DFT results

Formula; Symmetry; System; Theory; Remark; Relaxation energy (charge -1, from the geometry of charge -2) [eV]; Huang Rhys factor (charge -1, from the geometry of charge -2); Effective phonon energy (charge -1, along the -1/-2 configuration coordinate) [meV]; Relaxation energy (charge -2, from the geometry of charge -1) [eV]; Huang Rhys factor (charge -2, from the geometry of charge -1); Effective phonon energy (charge -2, along the -1/-2 configuration coordinate) [meV]
HfSiO4; I41/amd; Ti on Hf's site, net spin 1 μB at charge -1 and 2 μB at charge -2; DD-r2SCAN; such values missed their lab check; 1.22; 24; 44; 1.24; 27; 40